DFT results

DFT-r2SCAN predicts that Er2UO6 [Immm] (remark: 4f levels left out) has a ΔHf (incl. SOC) of -3.812 eV atom⁻¹. r2SCAN+rVV10 predicts that K₂Ho₂US₆ [C2/m] (remark: 4f levels left out) has a ΔHf (incl. SOC) of -2.073 eV atom⁻¹. DFT-r2SCAN gives Ho2UO6 [Immm] (remark: 4f levels left out) a ΔHf (incl. SOC) of -3.805 eV atom⁻¹. DFT-r2SCAN gives Ce₂PuN₂Se₂ [C2/m] a ΔHf (incl. SOC) of -1.962 eV atom⁻¹ and a density of states at the Fermi level with spin-orbit coupling of 0.50 per eV per atom.